Ge3As2P (space group C2/m, #12) / r2SCAN+rVV10 / bulk modulus: 35 GPa
Sc3Co2Ga9 (space group Immm, #71) / r2SCAN / bulk modulus: 105 GPa
Au4Cd9 (space group I4/mmm, #139) / r2SCAN / bulk modulus: 77 GPa
CaRu2P2 (space group I4/mmm, #139) / r2SCAN+rVV10 / bulk modulus: 117 GPa
Er7Ni2Te2 (space group Imm2) / r2SCAN+rVV10 / bulk modulus: 69 GPa
Mn12Ge5 (space group I4/m, #87) / r2SCAN / bulk modulus: 73 GPa
lanthanum tantalate (space group Cmc21, #36) / r2SCAN / bulk modulus: 140 GPa
AgAu7 (space group Fm-3m) / r2SCAN / bulk modulus: 147 GPa
ordered BiOBr0.5Cl0.5 (space group P4mm, #99) / r2SCAN+D4 / bulk modulus: 46 GPa
AgCuCdSnSe4 (space group I-4, #82) / r2SCAN+rVV10 / bulk modulus: 58 GPa
HfTa3C2 (space group P-3m1) / r2SCAN / bulk modulus: 233 GPa
Lu(SeO3)Cl (space group Pnma, #62) / r2SCAN / bulk modulus: 48 GPa
AuVO4 (space group P-1) / r2SCAN+U / bulk modulus: 106 GPa
TaZn2 (space group P63/mmc) / r2SCAN / bulk modulus: 168 GPa
MnFeGa (space group Pnma, #62) / r2SCAN / bulk modulus: 126 GPa
HgHfS2 (space group R-3m) / r2SCAN+D4 / bulk modulus: 26 GPa